Computed values

Task: estimate the ωB97M-V/SMD//B3LYP-D4 result for the second transition state in the aqueous cleavage of the In-O bond of In(OH)2(H2O)-OSi(OH)3 (a cluster model of a silicate of In) by HF2⁻ (3 further explicit waters, etchant at 1 mol/L, a path on which the metal first binds the new group; at this point: In-F forms).
Answer: WBI of the In–O bond to the leaving group 0.45, partial charge on the central In from IAO population analysis 1.55 e, intrinsic atomic orbital (IAO) charge of the departing oxygen -1.05 e and In-F Wiberg bond order (forming bond) 0.15